Calculated properties

According to DFT (r2SCAN), AgSrSBr (P4/nmm) has a formation enthalpy of -1.41 eV per atom.
At the PET-MAD-S 1.6 (machine-learned potential) level, Ge₄P₂BrI (Cm) shows a formation enthalpy of 0.05 eV per atom.
According to DFT (PBE), EuCo2As2 (I4/mmm) has a formation enthalpy of -0.68 eV per atom.
According to revTPSS, Nb2Mo2Ge3Si5 (Amm2) (remark: doubtful: it includes the strain energy of another functional's geometry) has a formation enthalpy of -0.52 eV per atom.
At the DFT (PBEsol) level, PtCoMn (P3m1) shows a formation enthalpy of 0.03 eV per atom.
At the MACE-MPA-0 (machine-learned potential) level, NiCuV₆ (Pm3̄) shows a formation enthalpy of -0.02 eV per atom.
According to DFT (PBE), MgCdSe₂ (P3m1) has a formation enthalpy of -0.94 eV per atom.
According to PBE+U, Ga₂Cr₂GeO₈ (C2/m) has a formation enthalpy of -2.02 eV per atom.
According to DFT (PBE), Ni₄YGe₂ (P4₂/mnm) has a formation enthalpy of -0.53 eV per atom.
At the DFT (PBE) level, Au₂Zr (I4/mmm) shows a formation enthalpy of -0.61 eV per atom.
At the DFT (PBEsol) level, Ge₂AlTaO₆ (P4/mmm) shows a formation enthalpy of -2.10 eV per atom.
At the DFT (PBEsol) level, LaBi2 (Cmce) shows a formation enthalpy of -0.75 eV per atom.